DFT results

mBEEF gives C_i^{0} in orthorhombic ZnTi4N2 in Cmcm (cell size N_atoms = 42) a density of electronic states g(E) within roughly 0.4 eV on either side of the Fermi level of 0.425 states/eV per atom.
optB88-vdW gives the (11-20) facet of hexagonal IrTiGe in P-6m2 (t_film = 4.2 Å) a workfunction of 4.40 eV.
PBEsol predicts that orthorhombic Ni3Pt2Fe3 in Pmmm has a density of electronic states g(E) within roughly 0.4 eV on either side of the Fermi level of 0.862 states/eV per atom, a spin polarization near the Fermi level of -37.27 % and a largest on-site spin moment of 2.989 μ_B.
LDA gives Ge_B in beta-CaB2H8 in P4_2/m (on 1 of 8 sublattice sites) a net spin magnetic moment per cell of 1 μ_B and a largest on-site spin moment of 0.119 μ_B.
BEEF-vdW predicts that the (110) facet of tetragonal Cu2STe in I-42d (t_film = 7.7 Å) has a theoretical band gap of 0.00 eV.
PBEsol gives the (100) facet of tetragonal GaNbZr in P4/nmm (t_film = 5.7 Å) a γ_surf of 2.35 J m-2.
r2SCAN+rVV10 gives Ge_Ni^{0} in tetragonal RuNiLaGe2 in I-4m2 (cell size N_atoms = 25) a density of electronic states g(E) within roughly 0.4 eV on either side of the Fermi level of 0.624 states/eV per atom.
PBEsol predicts that a neutral Bi-on-Ni antisite in AuNiBi2 in P-3m1 (36-atom cell) has a density of electronic states g(E) within roughly 0.4 eV on either side of the Fermi level of 0.455 states/eV per atom.
HISS predicts that a free-standing 2D crystal of V2ZrTe6 (remark: doubtful: this k-mesh is coarse for a metal) has a workfunction of 5.83 eV.
r2SCAN gives the (11-20) surface of CsBr3 in R-3m (9.6 Å film) a valence band maximum below the vacuum level of 6.41 eV.
PBEsol gives the (110) facet of cubic MgBaGe in P2_13 (t_film = 5.1 Å) an electron affinity (EA) of 2.17 eV.
r2SCAN+D3(BJ) predicts that Br_Cl in triclinic Hg3As2Cl2 in P-1 (on 1 of 10 sublattice sites) has a lattice parameter a of 4.391 Å, a b-axis lattice constant of 5.972 Å, a unit-cell edge length c of 8.364 Å, an average distance from the dopant site to its nearest neighbor of 2.547 Å and a volume change per atom of 0.598 %.
HSE06 gives monoclinic Sn3Y4Si5 in C2 (remark: doubtful: the cell and its end members may not have kept one structure) a ΔH_mix relative to YSi2 (I41/amd) and YSn2 (I41/amd) of 73.73 meV atom⁻¹.
r2SCAN+rVV10 gives V_Nb^{0} (8-fold site) in tetragonal PdNb8 in I4/mmm (cell size N_atoms = 27) a density of electronic states g(E) within roughly 0.4 eV on either side of the Fermi level of 0.941 states/eV per atom.
LAK gives the (100) facet of tetragonal ZnMg2N2 in I4/mmm (t_film = 9.4 Å) a workfunction of 3.53 eV.
PBEsol+DMFT predicts that tetragonal IrNbSr in P4/nmm has a theoretical band gap of 0.00 eV.
PBEsol+D3 predicts that BaCF in C2/m has a CBM effective mass of 0.88 mₑ.
PBEsol gives cubic GaRhVTi in F-43m a softest optical mode frequency at q = 0 (negative if unstable) of 197.3 1/cm.
r2SCAN gives the (001) surface of Sc6Ag5Sn in Immm (21.7 Å film) an avg. NN distance rNN of 2.914 Å, a slab thickness between the outermost nuclei of 19.55 Å and a shortest interatomic distance of 2.817 Å.
HSE06 gives the (100) facet of monoclinic Ta2Zr3C5 in C2/m (t_film = 4.7 Å) a theoretical band gap of 0.00 eV.
PBEsol+DMFT gives the (001) surface of Cr2ZrS4 in C2/m (16.2 Å film) a theoretical band gap of 0.00 eV.
r2SCAN+D3(BJ)-ATM gives V_Ga^{0} (site 3 of 5) in monoclinic Ga5InP4As2 in Cm (cell size N_atoms = 36) a net spin magnetic moment per cell of 1.074 μ_B and a largest on-site spin moment of 0.258 μ_B.
LDA gives InBN2 in I-42d a CBM effective mass of 0.35 mₑ.
PBEsol gives Co_Ni in orthorhombic IrNiCuS4 in Imma (on 1 of 4 sublattice sites) a substitutional energy of -0.28 eV.
PBEsol gives monoclinic CdZnSiF8 in Cm a ΔHf of -2.61 eV per atom.
MS-B86bl gives the (110) facet of tetragonal Ti2ZrHfN4 in P4mm (t_film = 11.0 Å) a workfunction of 2.07 eV.
r2SCAN+rVV10 predicts that V_C^{0} in rhombohedral CrTlC2O6 in R-3 (cell size N_atoms = 30) has a theoretical widest band gap in the vicinity of the Fermi level of 1.086 eV and a theoretical HOMO-LUMO gap of 0.137 eV.
optB86b-vdW+SOC predicts that a (111) film of Ti3Ga (about 9 Å thick) has a density of electronic states g(E) within roughly 0.2 eV on either side of the Fermi level of 1.528 states/eV per atom.
HSE06 gives the (110) facet of orthorhombic In4ZnBa in Cmcm (t_film = 13.5 Å) (remark: doubtful: it includes the strain energy of another functional's geometry) a γ_surf of 0.53 J m-2.
MACE-MPA-0 (machine-learned potential) gives Ti2Ta2Co4Al5Ni3 in Cm (remark: doubtful: the cell and its end members may not have kept one structure) a ΔH_mix relative to TiTaCo2Al4 (Pmm2) and TiTaCo2Ni4 (Pmm2) of 64.20 meV atom⁻¹.
MS-PBEl predicts that Te_P in orthorhombic AuSrP in Pmmm (25% Te-doped) has a density of electronic states g(E) within roughly 0.4 eV on either side of the Fermi level of 0.291 states/eV per atom.
r2SCAN predicts that Ca_La in orthorhombic Cu2La2O5 in Pbam (on 1 of 8 sublattice sites) has a substitutional energy of 2.00 eV.